First-principles data

[hybrid DFT (HSE06)] baddeleyite-type HfO2, Te-for-O substitution (TeO), 3-fold Hf-coordinated O site, mean distance 2.08 Å, total magnetic moment 0 μB for q = 0 and 1 μB for q = -1 (remark: from an extrapolated curve; such values missed their lab check): relaxation energy in charge state -1, from the equilibrium geometry of charge state 0 = 0.68 eV, HR factor, q = -1, starting at the q = 0 geometry = 19